## monoclinic hafnium oxide, nearest-neighbor Va_{O}–Si_{Hf} pair, 3-coordinate O site, mean O–Hf bond length 2.08 Å, spin-only moments 1 μB (charge -1) and 0 μB (charge -2)
r²SCAN results
remark: this method missed its lab check
E(−1/−2) - E_VBM: 4.47 eV
E_CBM - E(−1/−2): 0.12 eV

## ferroelectric LiNbO3 [R3c], Au on Nb's site
HSE results
remark: spin-orbit coupling matters here, and is left out; less sure for a partly filled d or f shell; the host's gap is unsure
E(0/−2) - E_VBM: 2.51 eV
E_CBM - E(0/−2): 2.62 eV